At the HSE06 with spin-orbit coupling level, orthorhombic BiInTe [Pnma] shows a ΔE$_{g}$ (smallest vertical gap minus band gap, HSE06 with SOC) of 0.02 eV and a HSE06 band gap reduction due to spin-orbit coupling of 0.61 eV.